Formula, Symmetry, Theory, net magnetic moment μ [μB per atom]
Zr6Ni16Ga6Ge, Fm-3m, DFT-PBE, 0.00